Computed values

BiCuSeO (P4/nmm), at 2.5 GPa | DFT-LDA (remark: without LO-TO splitting) | maximum zone-center phonon frequency (no LO-TO splitting) 442 cm⁻¹
Pb3Hf2TiO9 (Pm) | r2SCAN meta-GGA (remark: doubtful) | unit-cell edge length c 12.15 Å